Computed values

crystal & case & functional & remark & core-level C 1s binding-energy shift (relative to C bonded to 3 H and N in gaseous Hguan) [eV] \\
\hline
α-cristobalite SiO₂ (101) with silanol number α_OH = 4.9 nm⁻² (single silanols) & C atom (in C9H22N3, which has no bond to the surface; bonded to 3 H and N; one of 2 alike) of reacted N,N'-diisopropyl-N'',N''-dimethylguanidine (turned into C9H22N3 (with H from the slab, with no bond to the surface)), coverage 0.61 per nm² & HSE06 ΔSCF on r2SCAN+rVV10 geometries & not checked against measurements; other products may be lower & 0.42 \\